Simulation summary

According to r2SCAN+U, the magnesium vanadium oxide MgVO₂ (space group I4₁/amd, no. 141) has a shear modulus of 118 GPa and a Young's modulus of 290 GPa.
At the r²SCAN level, the Mo-Ni-Rh compound Mo₁₆Ni₃₁Rh (space group Fmm2, no. 42) shows a shear modulus of 103 GPa and a Young's modulus of 272 GPa.
According to r²SCAN, the Pr-Co-Al compound Pr₂Co₁₅Al₂ (space group R3̄m, no. 166) has a shear modulus of 51 GPa and a Young's modulus of 138 GPa.
According to r²SCAN, the scandium hafnium nitride ScHf₃N (space group Pm3̄m, no. 221) has a shear modulus of 70 GPa and a Young's modulus of 180 GPa.